- clean AlN(10-10), recoil ejection of Al from the surface, kick 50° from the outward normal at a random open azimuth to the Al atom, which has 3 Al-N bonds to the surface and lies 0.21 Å below the highest atom, 0.93 nm² cell at 0 K: r2SCAN molecular dynamics (remark: not checked against measurements) estimated final outward KE of ejected Al following a recoil of 22.91 eV 0.23 eV, estimated final outward KE of ejected Al following a recoil of 24.17 eV 0.71 eV, estimated final outward KE of ejected Al following a recoil of 26.02 eV 1.65 eV